Calculated properties

A C atom (bonded to O and 2 C, and to Ge of the surface) of intact adsorbed hexafluoroacetylacetone (enol) on clean Ge(100)-p(2×2) with buckled dimers (areal coverage of 0.78 per square nanometer) was studied in HSE06 ΔSCF on r2SCAN+rVV10 geometries (remark: its lab check passed, but had no case like this), where its C 1s core ionization energy (relative to the vacuum level of the surface with no adsorbate, calibrated using one experimental peak) equals 290.92 eV.

Within PBEsol ΔSCF on r2SCAN+rVV10 geometries, an F atom (bonded to Sn, and to Cu of the surface; one of 3 alike) of intact adsorbed SnF4 on clean Cu(111) surface (areal coverage of 1.14 per square nanometer) (remark: not checked against measurements; partly dissociated, with a bond stretched by over 18%) is found to have a F 1s binding energy shift relative to F bonded to Sn in gas-phase SnF4 (work function of the adsorbate-free surface added) of -4.35 eV.

Within PBEsol on HSE06 geometries, a pair made of phosphorus at the silicon position and boron at the silicon position in zircon-type HfSiO4 (spin-1/2 center with charge +1, near-Cs symmetry) is found to have a N↑ − N↓ summed over all B atoms of -0.01 electrons, a N↑ − N↓ summed over all Hf atoms of -0.02 electrons, a N↑ − N↓ summed over all O atoms of 1.04 electrons, a N↑ − N↓ summed over all P atoms of 0.00 electrons and a N↑ − N↓ summed over all Si atoms of 0.00 electrons.

Within PBEsol on HSE06 geometries, a pair made of an oxygen-site vacancy and gallium at the aluminum position in alpha-Al2O3 [R-3c, no. 167] (charge -1, spin 1/2, about C1 symmetry, nucleus: Al with 5 O at 1.87 to 2.02 Å, 2.59 Å from the atom with the most spin) (remark: the isotropic part lacks core polarization) is found to have an isotropic hyperfine parameter a for ²⁷Al of 612 MHz and a ²⁷Al dipolar hyperfine coupling b (A∥ = a_iso + 2b) of 21.5 MHz.

An O atom (bonded to 2 Ga and 1 Zn; 3.55 Å from the defect) at an O vacancy holding one H (charge -1; as H on metal; the missing O was bonded to 1 In, 1 Ga and 2 Zn; nearest metals Zn at 1.5 Å, Ga at 1.7 Å, Zn at 2.0 Å, In at 2.6 Å and Ga at 3.5 Å) in a-InGaZnO (In:Ga:Zn = 1:3:6) was studied in r²SCAN (remark: not checked against measurements; a learned potential made the glass; metals trap two of the electrons, and in HSE06 such forms are almost never as stable as charge +1; without the cell's charged background, about 0.2 eV higher per unit of positive charge; with the core hole its sign may differ), where its O 1s binding energy shift without final-state effects, relative to the O average in the defect-free film equals -0.22 eV and its initial-state oxygen 1s core-electron binding energy minus that of the same atom without the defect equals -0.14 eV.

an orthorhombic (Pca2_1) Hf0.5Zr0.5O2(001) ferroelectric capacitor with W(110) electrodes at zero bias (8 cation planes thick, ordered alloy, bcc W strained to fit the film, abrupt single-domain model, polarization counted from cubic fluorite, with Zr in place of all the outermost cations at its top interface, polarized away from the top interface) was studied in PBEsol on r2SCAN+rVV10 geometries (remark: not checked against measurements), where its top-interface n-type SBH change from its stoichiometric value equals 0.05 eV.

Within optB88-vdW//rev-vdW-DF2, boron-assisted abstraction RhCl(CO)2* + B* → Rh(CO)2* + BCl* on Rh(211) precovered with 10.3 B per nm² (supercell area of 1.07 nm²) (remark: the same calculation in rev-vdW-DF2 missed its lab check on clean surfaces' barriers; it may split as it lands; the surface itself rearranges) is found to have an activation energy relative to the separately adsorbed reactants of 0.91 eV.

Within r²SCAN, bcc W symmetric tilt Σ9 (114)/[1-10] GB with Zn solute (W substitutional site, 1.3 Å off the boundary plane, 1 solute/0.85 nm²) (remark: this method missed its lab check) is found to have a solute segregation energy, referenced to a substitutional site in bulk W (negative values favour segregation) of -0.50 eV.

Within r2SCAN on HSE06 geometries, F on O's site next to N on O's site in anatase TiO2 [I41/amd] (charge +1, spin 1/2, about Cs symmetry, nucleus: O with 3 Ti at 1.91 to 2.00 Å, 2.79 Å from the atom with the most spin, mean of 2 alike) (remark: this charge is never the stable one; in a test radical the isotropic part was over 25% off the all-electron value) is found to have an isotropic hyperfine interaction with the oxygen-17 nucleus of -11.3 MHz and an electron–nuclear dipolar coupling constant T for ¹⁷O (A∥ = A_iso + 2T) of -5.79 MHz.

aqueous [GeF(OH)2]⁻ (trigonal pyramidal, singlet) was studied in B3LYP-D4/C-PCM with no outer waters, where its bond length r(O-H) at the H bearing the most positive charge equals 0.970 angstrom, its zero point energy EZP equals 69.7 kJ/mol and its ligancy of Ge equals 3.

an adsorbed H atom on the Mo(111) surface (1.9 hydrogen atoms per square nanometre, energetically most favourable site) was studied in rev-vdW-DF2, where its largest shift in a host atom's position equals 0.05 angstrom and its lattice distortion energy of the host equals 0.06 eV.

the Ir(111)/Pca2_1-Hf0.5Zr0.5O2(111)/Ir(111) junction in short circuit (6 cation planes thick, ordered alloy, fcc Ir strained to fit the film, abrupt single-domain model, polarization counted from cubic fluorite, with 1/2 O removed and 1/2 N added for each outermost cation at its top interface, at the bottom electrode) was studied in r2SCAN+rVV10 (remark: this method missed its lab check; includes any change in the interface's bonding), where its electron barrier change ΔΦn upon polarization switching (away from the electrode minus toward it) equals -0.19 eV and its effective screening length λ equals -0.028 angstrom.

Within transition-state theory on r2SCAN+rVV10, a lone Ru adatom on stepped Au(111) at the B step (triangular microfacet) (remark: this method missed its lab check on barriers; the adatom is metastable, as it's lower once it enters or rearranges the surface; the prefactor is assumed, and may be tenfold off; only a scale, as the barrier is under 3 kT) is found to have an exchange rate per path for step descent at 25 °C of 6.2e+11 s⁻¹, an exchange rate per path for step descent at 100 °C of 8e+11 s⁻¹, an exchange rate per path for step descent at 250 °C of 1.1e+12 s⁻¹ and an exchange rate per path for step descent at 400 °C of 1.3e+12 s⁻¹.

Within G0W0@ωB97X-D3(BJ)//ωB97X-D3(BJ), gaseous AlHMe2 (name: hydridodimethylaluminium (DMAH)) (remark: not checked against measurements) is found to have a vertical ionization energy from occupied level 2 (counted from the HOMO, degenerate levels as one) of 10.7 eV, a vertical ionization energy from occupied level 3 (counted from the HOMO, degenerate levels as one) of 13.8 eV, a vertical ionization energy from occupied level 4 (counted from the HOMO, degenerate levels as one) of 13.9 eV, a vertical ionization energy from occupied level 5 (counted from the HOMO, degenerate levels as one) of 14.2 eV and a vertical ionization energy from occupied level 6 (counted from the HOMO, degenerate levels as one) of 22.0 eV.

A pair made of scandium at the hafnium position and niobium at the hafnium position in monoclinic HfO2 [P21/c, no. 14] (charge -1, spin 1/2, about C1 symmetry, nucleus: Sc with 7 O at 2.06 to 2.31 Å, part of the defect, 3.85 Å from the atom with the most spin) was studied in PBEsol on HSE06 geometries, where its Voronoi atomic spin population ρ equals 0.007 electrons.

Within HSE06, a pair made of an aluminum-site vacancy and nitrogen at the oxygen position in rhombohedral LaAlO3 [R-3c, no. 167] (ground-state structure at each charge state q) (remark: rough, as the host's stress is far from linear; the pair may not be bound; the supercell may bias an open shell's anisotropy; not checked against measurements) is found to have a strain derivative of the defect formation energy, dE_f/dε, for biaxial tension in the (001) plane, q = -3, EF at the VBM of -240 meV/%, a rate of change of the formation energy with uniaxial-stress tensile strain along [100], q = -3, Fermi energy at the valence band edge, lowest value over orientations of -64 meV/% and a max. dE_f/dε over orientations (uniaxial stress ∥ [100], tensile ε > 0, q = -3, EF = E_VBM) of -35 meV/%.

Lead at the antimony position in alpha-Sb2Te3 was studied in DD-RSH-CAM + a hydrogenic model with r2SCAN's band mass (remark: an unsure finite-size correction; spin-orbit coupling matters here, and is left out; this method missed its lab check), where its acceptor ionization energy (0/−1) equals 0.00 eV and its E_CBM - E(0/−1) equals 0.28 eV.

Within harmonic transition-state theory on RPBE//rev-vdW-DF2, the reaction Al(N(CH3)2)2(Cp)* → Al(N(CH3)2)(Cp)* + N(CH3)2* on Al/Cu-terminated θ-CuAl2(101) is found to have a base-10 logarithm of the per-site reverse rate constant in s⁻¹ at 300 °C and unit coverages of 5.3 and a log₁₀ of the surface reaction probability per collision from the gas phase at 300 °C of -6.2.

A pair made of a silicon-site vacancy and chlorine at the carbon position in 4H-SiC (ground-state structure at each charge state q) was studied in HSE06 (remark: not checked against measurements), where its P_min (q = -1, EF at VBM), lowest principal value of the elastic dipole tensor Pij (P > 0 for expansion) equals 4.7 eV, its elastic dipole P_mid (intermediate eigenvalue, positive for outward expansion of the crystal), charge -1, EF = VBM equals 13.1 eV and its highest principal component of the elastic dipole tensor, P_max (charge state -1, Fermi level at the valence band maximum, positive for expansion of the host) equals 16.2 eV.

Within transition-state theory on RPBE//r2SCAN+rVV10, the reaction Bi (second layer) + Si (top layer) → Bi (top layer) + Si (second layer) (direct exchange between the top two layers; the two bonded atoms swap places directly, with no adatom or vacancy to help) on clean Si(001)-2x1 with its in-plane lattice constant changed by +3.0% (2.51 nm² supercell) (remark: not checked against measurements; a bare dimer is flat rather than buckled in some state; its electronic state is in doubt; on this stretched face a flat dimer may be lower) is found to have a log10 k_int (k_int in s⁻¹, from an intermediate) at 400 °C of 9.4, a log10 k_int (k_int in s⁻¹, from an intermediate) at 600 °C of 10.3, a log10 k_int (k_int in s⁻¹, from an intermediate) at 800 °C of 10.8 and a log10 k_int (k_int in s⁻¹, from an intermediate) at 1000 °C of 11.1.

the gas-phase oxidative addition NbCp(CO)3 + NH3 → NbH(NH2)Cp(CO)3 was studied in ωB97X-D3(BJ), where its Mayer bond order of the new Nb-H bond in the product equals 0.89.

Within HSE06, a zirconium-site vacancy in ZrSiO4 [I41/amd, no. 141] (charge -1, spin 1/2, about C1 symmetry, nucleus: O with 1 Si at 1.63 Å and 2 Zr at 2.13 to 2.34 Å, 2.76 Å from the atom with the most spin) (remark: this charge is never the stable one; the state is in doubt; the sign means little, as η is near 1) is found to have a CQ(¹⁷O) of 2.82 MHz and an EFG asymmetry (Vxx − Vyy)/Vzz of 0.93.

the elementary step CHCHCHCHCHCCHCH* → CHCHCHCHCCHCH* + CH* over Al/Cu-terminated η2-CuAl(001) with lattice axes ordered b < c < a was studied in rev-vdW-DF2, where its C–C distance at the transition state (breaking bond) equals 2.06 angstrom, its ν_imag of the transition state (magnitude, slab frozen) equals 444 1/cm, its Bader charge on the adsorbate in the transition state (net) equals -3.84 e and its ΔE_ZPE‡ for the forward reaction equals -0.07 eV.

A Zn atom (bonded to 4 O; 3.83 Å from the defect) at interstitial H (charge -1; as a hydroxyl; nearest metals Zn at 2.6 Å, Zn at 2.6 Å, In at 2.7 Å, In at 2.7 Å and Zn at 3.0 Å) in amorphous In-Zn oxide (In:Zn = 1:1) was studied in LAK on r2SCAN geometries (remark: such values missed their lab check; a learned potential made the glass; it may ionize in a larger cell; metals trap two of the electrons, and in HSE06 such forms are almost never as stable as charge +1; includes a lasting rearrangement of the glass), where its C_Q (e²qQ/h) of ⁶⁷Zn equals -17.7 MHz.